Compound	Symmetry	Method	Energy of formation [eV per atom]
Al$_4$As$_2$Se$_3$	Pnma, No. 62	r2SCAN+rVV10	-0.8
CoHfSnO$_6$ (cobalt hafnium tin oxide)	P2$_1$2$_1$2, No. 18	r2SCAN+U+rVV10	-2.2
CrRu$_2$Rh$_2$ intermetallic	I4/mmm, No. 139	r²SCAN	0.0
Ti3WN6	R-3	r²SCAN	-1.2
NiSi$_9$ (nickel silicide)	R-3m, No. 166	r²SCAN	-0.1
BePN2	C2/m	r²SCAN	-0.9
Ti$_5$Os$_7$Sb$_3$ (titanium osmium antimonide)	R3m, No. 160	r²SCAN	-0.3
Mn4Fe3Sb3	P-3m1	r2SCAN+rVV10	0.0
Nb5N4	P31m	r²SCAN	-1.2
CaY$_2$Ag$_2$O$_5$ (calcium yttrium silver oxide)	Pmmn, No. 59	r²SCAN	-2.5
Ga$_6$Se (gallium selenide)	P-1, No. 2	r²SCAN	-0.2
Mg$_2$WH$_8$ (magnesium tungsten hydride)	I-42m, No. 121	r2SCANh	-0.2
HgBe3O4	Cm	r2SCAN+rVV10	-2.3
Mn$_2$Sc$_2$Se$_5$ (manganese scandium selenide)	I4/mmm, No. 139	r2SCAN+rVV10	-1.3
Sr2AlIrS5	Cmcm	r²SCAN	-1.4
La$_2$YCuO$_5$ (lanthanum yttrium copper oxide)	Cm, No. 8	r²SCAN	-3.2